Computed values

We ran HSE03 on a Mo<sub>Mn</sub> center (11-fold site) in hexagonal Mn<sub>5</sub>FeGe<sub>3</sub> (space group P6<sub>3</sub>/mcm) (site fraction 1/20) and found that its D(E) averaged from about 0.4 eV below to about 0.4 eV above E<sub>F</sub> is 0.365 states/eV per atom, its spin polarization around the Fermi energy is -37.48 %, its total spin magnetic moment of the cell is 74.11 Bohr magnetons and its maximum atom-resolved spin moment is 3.613 Bohr magnetons.
When trigonal SrZn<sub>2</sub>F<sub>6</sub> (space group P-31m) is calculated with PET-MAD-S 1.6 (machine-learned potential), the cell volume per atom is 14.2 Å³ per atom.
We ran r²SCAN+rVV10 on the (010) surface plane of orthorhombic InGa<sub>2</sub>P<sub>2</sub>Sb (space group Imm2) (6.2 Å thin film) and found that its E<sub>vac</sub> − E<sub>F</sub> is 4.74 eV.
We ran DFT-HSE06 on the (100) surface of Ca2Pd6Sb (space group C2/m) (19.0 Å film) (remark: doubtful: it includes the strain energy of another functional's geometry) and found that its surface energy σ is 1.05 J/m^2.
When 9R perovskite BaSiO<sub>3</sub> is calculated with rigid-ion Morse (force field), the c<sub>44</sub> is 49.84 GPa, the polycrystalline Poisson's ratio ν (Hill average) is 0.300, the isotropic aggregate V<sub>P</sub> is 6.277 km/s, the transverse sound velocity v<sub>t</sub> of the polycrystalline aggregate is 3.352 km/s and the elastic Debye temperature θ<sub>D</sub> is 482.7 K.
We ran DFT-r2SCAN on Ag substituting for Pd (next to 6 Pd and 8 Sc) in Sc4RhPd3 (space group P4/mmm) (1 in 12) and found that its unit-cell parameter a is 3.250 Å, its c-axis length is 13.37 Å, its mean distance between the dopant and its 14 nearest neighbours is 3.058 Å and its relative change in mean atomic volume is 0.693 %.
When an In<sub>Mg</sub> center in cubic Ca<sub>4</sub>MgAu (space group F-43m) (site fraction 1/4) is calculated with BEEF-vdW, the D(E) averaged from about 0.4 eV below to about 0.4 eV above E<sub>F</sub> is 0.911 states/eV per atom.
We ran TM on a neutral Ge<sub>i</sub> center in tetragonal GeNb<sub>2</sub>SiSb<sub>2</sub> (space group P-4m2) (calculated in a cell of 24 atoms) and found that its D(E) averaged from about 0.4 eV below to about 0.4 eV above E<sub>F</sub> is 0.409 states/eV per atom.